{"formula": "beta-gallium oxide", "case": "native oxygen interstitial (O_i), charge +1, spin 1/2, about C1 symmetry, nucleus: Ga with 4 O at 1.83 to 1.88 Å, 2.84 Å from the atom with the most spin", "xc": "PBEsol on HSE06 geometries", "quadrupole coupling eQVzz/h of ⁶⁹Ga [MHz]": 18.9, "net spin on the atom (in its Voronoi cell) [electrons]": -0.001}
{"formula": "hexagonal gallium nitride", "case": "cobalt at an interstitial site (Co_i), charge +1, spin 1, about C3v symmetry, nucleus: Ga with 4 N at 1.94 to 1.96 Å, 3.81 Å from the atom with the most spin, mean of 3 alike", "xc": "PBEsol on HSE06 geometries", "quadrupole coupling eQVzz/h of ⁶⁹Ga [MHz]": -2.86, "net spin on the atom (in its Voronoi cell) [electrons]": 0.002}